Calculated properties

A Se dopant on a Te site (Se_Te) in tetragonal H2 Sr2 Te1 (I4/mmm) (site fraction 1/9) was studied in r2SCAN+SOC, where its substitution energy equals -0.34 eV. Neutral Ge on the Nb site (Ge_Nb) in hexagonal Ge1 Nb1 Pt1 (P-6m2) (pure-element reservoirs, 36-atom supercell) was studied in GGA-PBEsol, where its defect formation enthalpy ΔH_f equals 1.44 eV. trigonal Ag8 Cu1 (P-31m) was studied in SevenNet-l3i5 (machine-learned potential), where its atomic volume equals 17.4 Å^3/atom. SrHOBr (C2/m) was studied in MS1, where its calculated E_gap equals 5.20 eV. hexagonal Co4 Ni1 Pt1 (P6/mmm) was studied in GGA-PBEsol, where its stiffness matrix element C13 equals 136.3 GPa, its stiffness matrix element C33 equals 439.3 GPa, its stiffness matrix element C44 equals 44.16 GPa, its max. atomic spin moment m_s equals 1.783 μ_B, its Poisson's ratio (Hill) equals 0.338 and its longitudinal sound velocity v_l (polycrystalline) equals 5.470 km/s. Within HSE06, a (1 0 1)-oriented surface of tetragonal Au4 Cu1 (I4/mmm) (8.5 Å thick layer) is found to have a calculated E_gap of 0.00 eV. A Sc dopant on a La site (Sc_La) in hexagonal La2O3 (P-3m1) (site fraction 1/18) was studied in HSE06 (remark: doubtful: it includes the strain energy of another functional's geometry), where its substitution energy equals 0.15 eV. Within HSE06, a nanosheet of monoclinic Mo2 Se6 V1 (Cm) (1L) is found to have a magnetic moment per atom of 0.11 μB per atom. orthorhombic N2 Nb1 Y1 (Pnma) was studied in GGA-PBEsol, where its average DOS within approximately ±0.4 eV of the Fermi level equals 0.289 states/eV per atom, its polycrystalline shear modulus in the Voigt-Reuss-Hill approximation equals 139.5 GPa, its E_VRH equals 348.2 GPa, its Poisson's ratio (Hill) equals 0.248, its longitudinal sound velocity v_l (polycrystalline) equals 7.667 km/s and its shear sound speed (polycrystalline) equals 4.437 km/s. Within r²SCAN, a (10-10)-oriented surface of hexagonal Co3 Fe1 Y2 (P6_3/mmc) (13.2 Å thick layer) is found to have a WF of 2.79 eV. Within LDA, orthorhombic Bi1 Te3 Y4 (Cmmm) is found to have an atomic volume of 27.9 Å^3/atom. A neutral Pd vacancy in SrPdIn (P-6m2) (36-atom cell) was studied in GGA-PBEsol, where its average DOS within approximately ±0.4 eV of the Fermi level equals 0.647 states/eV per atom. Within vdW-DF-C09, a (1 0 0)-oriented surface of tetragonal Mn1 Pt2 Zr1 (I-4m2) (3.9 Å thick layer) is found to have a WF of 3.03 eV. Within HSE06+D3, a nanosheet of monoclinic I6 Mn2 Pb1 (C2/m) (1L) is found to have a magnetic moment per atom of 1.11 μB per atom. Within r²SCAN, TiPd6In (P4/mmm) is found to have a cell length a of 3.949 angstrom and a unit cell dimension c of 7.883 angstrom. Neutral P on the N site (P_N) (site 1 of 3) in monoclinic As2 In6 N3 P1 (Cm) (pure-element reservoirs, 36-atom supercell) was studied in HSE06 (remark: doubtful: it includes the strain energy of another functional's geometry), where its defect formation enthalpy ΔH_f equals -1.22 eV.